{"compound": "NiCo2Ge2", "space_group": "Pmma", "method": "PBEsol", "near-Fermi-level density of states (DOS, window half-width ≈ 0.2 eV) [states/eV per atom]": 0.698}
{"compound": "FePt2Ni", "space_group": "I4/mmm", "method": "PBEsol", "a [Å]": 3.807, "c lattice constant [Å]": 7.245, "crystallographic density Dx [g/cm3]": 15.97, "mean nearest-neighbor separation [Å]": 2.627, "expt.": "FePt2Ni (ferronickelplatinum, P4/mmm): density = 15.39 g/cm³"}
{"compound": "Mn2Pd3Ni", "space_group": "C2/m", "system": "ε = -2.4% along [010], all other strain components zero", "method": "optPBE-vdW", "near-Fermi-level density of states (DOS, window half-width ≈ 0.2 eV) [states/eV per atom]": 0.674, "spin polarization P close to the Fermi level [%]": -27.22, "maximum spin magnetic moment on a single atom [Bohr magnetons]": 3.783}
{"compound": "SbSeBr", "space_group": "P63mc", "method": "rev-vdW-DF2", "volume [Å³ per atom]": 30}
{"compound": "Ta5Se4", "space_group": "I4/m", "method": "PET-OMAD-S (machine-learned potential)", "lowest q = 0 optical phonon frequency ν_opt (minus sign if imaginary) [1/cm]": 78.99}
{"compound": "Sn2Se3", "space_group": "R-3m", "method": "r²SCAN+rVV10", "a [Å]": 3.990, "c lattice constant [Å]": 28.29, "crystallographic density Dx [g/cm3]": 6.060, "mean nearest-neighbor separation [Å]": 2.777}
{"compound": "In4AlAs5", "space_group": "Cm", "system": "-0.75% biaxial strain in the (100) plane", "method": "r²SCAN", "calculated band gap [eV]": 0.5}
{"compound": "LaFeO3", "space_group": "R-3c", "system": "ferromagnetic alignment", "method": "r²SCAN", "near-Fermi-level density of states (DOS, window half-width ≈ 0.4 eV) [states/eV per atom]": 0.188, "spin polarization P close to the Fermi level [%]": -29.80, "maximum spin magnetic moment on a single atom [Bohr magnetons]": 3.910, "expt.": "LaFeO3 (Pnma): ordered moment = 4.6 μB (for Fe)"}
{"compound": "Hf2Ti2SnS10", "space_group": "C2/m", "method": "CHGNet 0.3.0+D3(BJ) (machine-learned potential)", "volume [Å³ per atom]": 20}
{"compound": "MoCr4Al", "space_group": "F-43m", "method": "r²SCAN", "volume [Å³ per atom]": 13}
{"compound": "C3H8ClNO4", "space_group": "P21/c", "system": "at a pressure of 3 GPa", "method": "rVV10", "conduction-band effective mass [m₀]": 1.63}
{"compound": "NaEuAg2Cu2Ge4", "space_group": "C222", "method": "HSE06", "calculated band gap [eV]": 0.0}